Simulation summary

HSE06 predicts that a (100) slab of Ge1 O1 Zr3 (No. 63) (film 5.3 angstroms in thickness) has a work function of 3.3 eV.
r²SCAN+D3(BJ)-ATM predicts that a (100) slab of Bi1 O4 P1 (No. 63) (film 3.5 angstroms in thickness) has an ionization potential of 7.5 eV.
SevenNet-0 (machine-learned potential) gives Ag2 S2 Si1 Te2 Zn1 (No. 42) an elastic Debye temperature of 164.9 K.
HSE06 gives a (11-20) slab of Al2 Cu3 Pt2 (No. 160) (film 4.1 angstroms in thickness) a density of states within about 0.2 eV of the Fermi level of 0.431 states/eV per atom.
PET-OMat-S (machine-learned potential) predicts that In6 Mn3 Zr1 (No. 6) has a volume of 20 Å³ per atom.
r2SCAN gives a slab cut parallel to the (110) plane of Mo1 Pd1 V2 (thickness: approx. 11 Å) a work function of 4.6 eV.
LDA gives Ti2PS2 (R-3m) (remark: doubtful: it includes the strain energy of another functional's geometry) a formation energy of -1.4 eV per atom.
HSE06 predicts that the (11-20) surface of InAl2BAs4 (R3m) (9.8 Å film) has an electron affinity of 4.1 eV.
PBEsol predicts that C8 Mn1 Mo11 N8 Ru4 (No. 156) has a density of states within about 0.4 eV of the Fermi level of 0.545 states/eV per atom.
HSEsol gives a neutral Ti vacancy in O3-LiTiS<sub>2</sub> (52-site supercell) a density of states within about 0.4 eV of the Fermi level of 0.325 states/eV per atom.
LDA gives a neutral O vacancy (next to 1 Al and 3 Ga) in Al1 Cu1 Ga4 O8 (No. 216) (28-site supercell) a density of states within about 0.4 eV of the Fermi level of 0.271 states/eV per atom.
TASK gives Ag2CdSnTe3Se (Cm) an onset of strong absorption (10 per μm) of 1.682 eV, a reflectance at 589 nm of 24.37 %, a refractive index at 589 nm of 2.691, an extinction coefficient at 589 nm of 0.780, a refractive index at 193 nm of 1.851 and an extinction coefficient at 193 nm of 1.801.
HSE06 predicts that a slab cut parallel to the (10-10) plane of Cu1 Rh3 Ti2 (parent-cubic {211} orientation, thickness of about 7 Å, with replacement of the outermost copper by gold) has a density of states within about 0.2 eV of the Fermi level of 0.547 states/eV per atom.
LDA predicts that Bi incorporated on the Mo sublattice (site 1 of 2) in ordered W<sub>0.5</sub>Mo<sub>0.5</sub>Se<sub>0.5</sub>Te<sub>1.5</sub> (No. 156) (1 of 6 replaced) (remark: doubtful: it includes the strain energy of another functional's geometry) has a substitution energy of 3.7 eV.
r2SCAN predicts that a (100) slab of Mo3 Ti1 (No. 65) (film 9.4 angstroms in thickness) has a surface energy of 3.2 J/m².
SevenNet-l3i5 (machine-learned potential) gives Ba3MgAg2 (P4/mmm) an elastic constant C44 of 10.05 GPa, a Poisson's ratio (Hill average) of 0.282, a longitudinal speed of sound in a polycrystal of 2.703 km/s, a transverse speed of sound in a polycrystal of 1.489 km/s and an elastic Debye temperature of 146.5 K.
HSE06 gives the (110) surface of W2IrRh (P4/mmm) (5.8 Å film) a density of states within about 0.2 eV of the Fermi level of 0.591 states/eV per atom.
MACE-MPA-0 (machine-learned potential) gives Gd incorporated on the Ca sublattice in Ca2 O7 Ru2 (No. 141) (1 of 8 replaced) a substitution energy of -2.8 eV.
HSE06 predicts that Sc incorporated on the Y sublattice in Au1 In3 Ni2 Y3 (No. 157) (1 of 9 replaced) has a density of states within about 0.4 eV of the Fermi level of 0.437 states/eV per atom.
r2SCAN gives ordered CdSe<sub>0.2</sub>Te<sub>0.8</sub> (No. 44) a hole mass (harmonic mean over directions) of 0.224 m_e.
r2SCAN predicts that a neutral K-on-Te antisite defect in K2 Pd1 Te2 (No. 12) (35-site supercell) has a calculated widest gap near the Fermi level of 0.436 eV and a calculated gap between filled and empty levels of 0.000 eV.
HSE06 gives a (101) slab of Mo4 Si3 V1 (No. 140) (film 10.7 angstroms in thickness) a work function of 4.3 eV.
rVV10 gives Cr1 Mn1 Se4 (No. 10) a formation energy of -0.4 eV per atom.
LDA predicts that a sheet of TiCl3 (C2/c) (1 layer) (remark: doubtful: the smearing may have much effect on the result) has a net magnetic moment of 0.2 μB per atom.